[r2SCAN] PdSi (Pnma, orthorhombic), MnP structure with b < a < c, under uniaxial tensile stress in the [001] direction (remark: not checked against measurements): engineering tensile strain at the peak stress = 15 %
[RPBE] NbN (Fm-3m, cubic), under [211] uniaxial tensile stress (remark: not checked against measurements; in r2SCAN the structure is unstable, or nearly so, even before it's strained; earlier instabilities weren't tested): engineering tensile strain at the peak stress = 22.5 %
[RPBE] Mo2C (Pbcn, orthorhombic), ζ-Fe2N-type structure (a < c < b), uniaxial tension along [001], other stresses relaxed (remark: not checked against measurements; in r2SCAN an instability sets in before the peak): engineering tensile strain at the peak stress = 22.5 %
[r2SCAN] TaSi2 (P6222, hexagonal), C40, tension ∥ [2-1-10], all other σij = 0 (remark: not checked against measurements): engineering tensile strain at the peak stress = 17.5 %
[RPBE] Co (Fm-3m, cubic), under [110] uniaxial tensile stress (remark: not checked against measurements; in PBEsol an instability sets in before the peak): engineering tensile strain at the peak stress = 6.8 %